DFT results

Formula; Symmetry; System; Functional; Result
Fe2CoNi3; P-3m1; (10-10) surface, 4.3 Å film; PBEsol; magnetization M 1.58 Bohr magnetons per atom
orthorhombic ZrRuAl(100); Cmcm, No. 63; 8.2 Å slab; PBEsol; average DOS within approximately ±0.2 eV of the Fermi level 0.606 states/eV per atom